Computed values

transition-state theory on HSE06-D3(BJ)//r²SCAN+rVV10 run on H-terminated Ge(001)-(2×1) except at the reaction site, reaction SiCl3* + H* → SiCl2* + HCl(g) (elimination from an adsorbed fragment; the group's Cl leaves with the other site's H, and its Si atom bonds to that site) at neighbouring atoms of two dimers in one row (Ge-SiCl3 and Ge-H), 2.56 nm² cell (remark: not checked against measurements) finished: log10(k/s⁻¹) at 300 °C = -11.2, log10(k/s⁻¹) at 400 °C = -7.4, log10(k/s⁻¹) at 500 °C = -4.7
HSE06 on r²SCAN geometries run on amorphous multicomponent oxide with In, Ga and Zn cations in a mole ratio of 3:1:1, O atom (bonded to 3 In and 1 Ga; 2.61 Å from the defect) at interstitial H (charge -1; as a hydroxyl; nearest metals Zn at 2.3 Å, In at 2.4 Å, In at 2.5 Å, In at 3.0 Å and In at 3.2 Å) (remark: such values missed their lab check; a learned potential made the glass; it may ionize in a larger cell; metals trap two of the electrons, and in HSE06 such forms are almost never as stable as charge +1) finished: ¹⁷O quadrupole coupling constant (C_Q) = 3.64 MHz